Computed values

DFT-LDA predicts that BaSnO2 (space group Pmmn, orthorhombic) has a mean atomic volume of 23 A^3/atom.
GGA-PBEsol predicts that Na2CdBr3Cl (space group Amm2, orthorhombic) has a calculated energy band gap of 3.2 eV.
r2SCAN meta-GGA predicts that bismuth replacing tellurium (BiTe) (site 2 of 3) in ordered KSbSe0.5Te1.5 (space group P1, triclinic) (1 in 12) has a net spin magnetization integrated over the cell of 1 μB and a maximum local spin moment of 0.413 μB.
HSE06 hybrid DFT predicts that the (110) surface of Cd2OSe (space group I-42d) (3.9 Å film) has an average nearest-neighbor distance of 2.207 Å, a slab thickness d between the centres of the outermost atoms of 3.162 Å and a closest atom–atom distance of 2.090 Å.